Within r²SCAN, a $\mathrm{Va_{N}}^{0}$ center (site 5 of 6) in Sc$_3$AlN$_4$ [P2/m, No. 10] (32-atom simulation cell, with respect to the elemental phases) is found to have an E$_{form}$ of 4.57 eV.
Within HSE06, a $\mathrm{Va_{As}}^{0}$ center in InGa$_2$N$_2$As [Imm2, No. 44] (30-atom simulation cell, with respect to the elemental phases) (remark: doubtful: it includes the strain energy of another functional's geometry) is found to have an E$_{form}$ of -1.12 eV.